Cu3CaK2Sb3 in P6_3/mcm by r²SCAN => difference between the highest and the lowest plasma frequency 4.40 eV
Tl5Ca2N in P-3m1 by r²SCAN+rVV10 => difference between the highest and the lowest plasma frequency 4.80 eV
PdCa2H5 in Immm by r²SCAN+rVV10 => difference between the highest and the lowest plasma frequency 5.59 eV
TmNdSbTe3 in Pmm2 by r²SCAN+rVV10 => difference between the highest and the lowest plasma frequency 5.46 eV
Hf2BCl2 in P-3m1 by r²SCAN+rVV10 => difference between the highest and the lowest plasma frequency 4.34 eV
Lu4GeC2Sb in P-6m2 by r²SCAN+rVV10 => difference between the highest and the lowest plasma frequency 5.36 eV
NbSr2O4 in I4/mmm by r²SCAN+rVV10 => difference between the highest and the lowest plasma frequency 3.37 eV